Simulation summary

compound	symmetry	case	method	surface energy [J/m2]
Ag3SbTe3	R-3	(11-20) surface	r2SCAN+rVV10	0.38